Computed values

MoSn2 (P6222), (0001) surface, 9.8 Å film / SCAN / work function 4.2 eV
CuInO₂ (P3m1, No. 156), (112̄0)-oriented surface, film thickness 6.9 Å / revPBE / work function 4.5 eV
Ti₂ZrCN₂ (P3m1, No. 156), (112̄0)-oriented surface, film thickness 6.2 Å / DFT (PBEsol) / work function 3.4 eV
TaMoN₂ (P3̄m1, No. 164), (101̄0)-oriented surface, film thickness 5.0 Å / DFT (PBEsol) / work function 4.7 eV
TiAl₄ (Immm, No. 71), (001)-oriented surface, film thickness 21.1 Å / revPBE / work function 4.6 eV
WMoS2Te2 (Pm), sheet, 2 layers / PBE+D3(BJ) / work function 4.8 eV
HfTaSi (Fmmm, No. 69), (110)-oriented surface, film thickness 8.9 Å / DFT (PBE) / work function 3.8 eV
MgPb (P4/mmm, No. 123), (110)-oriented surface, film thickness 10.4 Å / DFT (PBE) / work function 3.9 eV
TaSiC₂ (P6₃mc, No. 186), (112̄0)-oriented surface, film thickness 4.8 Å / DFT (PBE) / work function 4.2 eV
NaPtInPb (F4̄3m, No. 216), (110)-oriented surface, film thickness 7.3 Å / DFT (PBEsol) / work function 3.2 eV
NbP₂ (C2/m, No. 12), (100)-oriented surface, film thickness 15.4 Å / DFT (PBEsol) / work function 3.7 eV
TiO₂, (110)-oriented film, ~13 Å thick, outermost O replaced by S / DFT (PBE) (remark: doubtful) / work function 5.7 eV
Mg₅In (P6̄2m, No. 189), (101̄0)-oriented surface, film thickness 14.4 Å / DFT (r2SCAN) / work function 3.5 eV
MnCuInAl (P4mm), (110) surface, 4.2 Å film / DFT (PBE) / work function 4.3 eV
Ta₂ZrN₃ (P6̄2m, No. 189), (101̄0)-oriented surface, film thickness 9.2 Å / DFT (PBE) / work function 4.8 eV
TaMoSe4 (Cm), sheet, 3 layers / DFT (LDA) / work function 5.8 eV